DFT results

Task: estimate the r2SCAN result for an O atom (bonded to 3 In; 2.71 Å from the defect) at an O vacancy (charge 0; the missing O was bonded to 4 In; nearest metals In at 1.7 Å, In at 2.2 Å, In at 2.4 Å, In at 2.8 Å and In at 3.3 Å) in amorphous In-Ga oxide (In:Ga = 3:1) (remark: such values missed their lab check; a learned potential made the glass; it may ionize in a larger cell).
Answer: electric quadrupole coupling constant C_Q of the O-17 nucleus 4.83 MHz and asymmetry parameter η of the electric field gradient tensor 0.10

Q: What does LAK on r2SCAN geometries give for an O atom (bonded to 3 In and 1 Zn; 2.59 Å from the defect) at an O vacancy holding one H (charge -1; as H on metal; the missing O was bonded to 2 In, 1 Ga and 1 Zn; nearest metals Zn at 2.0 Å, Ga at 2.1 Å, In at 2.3 Å, In at 2.5 Å and In at 3.2 Å) in a-In–Ga–Zn–O with cation ratio In:Ga:Zn = 3:1:1 (remark: such values missed their lab check; a learned potential made the glass; it may ionize in a larger cell; metals trap two of the electrons, and in HSE06 such forms are almost never as stable as charge +1)?
A: The electric quadrupole coupling constant C_Q of the O-17 nucleus is 2.01 MHz.

Task: estimate the r2SCAN result for an O atom (bonded to 2 In and 2 Zn at 1.95 to 2.18 Å) in amorphous indium-zinc oxide (2:1 In:Zn) (pristine structure from quench run 7) (remark: such values missed their lab check; a learned potential made the glass).
Answer: electric quadrupole coupling constant C_Q of the O-17 nucleus 3.03 MHz and asymmetry parameter η of the electric field gradient tensor 0.27

Task: estimate the HSE06 on r2SCAN geometries result for an O atom (bonded to 2 In, 1 Ga and 1 Zn; 3.12 Å from the defect) at interstitial H (charge -1; as a hydroxyl; nearest metals Zn at 2.3 Å, Zn at 2.4 Å, Zn at 2.5 Å, Zn at 2.6 Å and In at 2.8 Å) in a-In–Ga–Zn–O with cation ratio In:Ga:Zn = 2:1:3 (remark: such values missed their lab check; a learned potential made the glass; metals trap two of the electrons, and in HSE06 such forms are almost never as stable as charge +1; includes a lasting rearrangement of the glass).
Answer: electric quadrupole coupling constant C_Q of the O-17 nucleus 2.74 MHz